DFT (r2SCAN) run on amorphous InGaZnO4, O atom (bonded to 1 In, 1 Ga and 1 Zn; 3.83 Å from the defect) at interstitial H (charge -1; as H on metal; nearest metals In at 1.9 Å, In at 2.0 Å, Ga at 3.2 Å, Ga at 3.3 Å and Ga at 3.4 Å) (remark: not checked against measurements; a learned potential made the glass; usually not the lowest form at this charge; includes a lasting rearrangement of the glass; without the cell's charged background, about 0.2 eV higher per unit of positive charge; with the core hole its sign may differ) finished: initial-state O 1s binding-energy shift (relative to its element's mean in the defect-free film) = -0.17 eV, initial-state O 1s binding-energy shift (relative to the same atom without the defect) = -0.23 eV